| Compound | Symmetry | Case | Functional | Remark | Mg 2p core-electron binding energy shift (ΔCEBE) relative to the pristine lattice [eV] |
|---|---|---|---|---|---|
| MgO | Fm-3m | Ti on Mg's site, charge +2, atom: Mg with 6 O at 2.05 to 2.15 Å, 3.0 Å from the defect | HSE06 ΔSCF on r2SCAN geometries | such values missed their lab check, which had only other elements; the frozen core may make Mg's shifts 10 to 20% too large | 0.83 |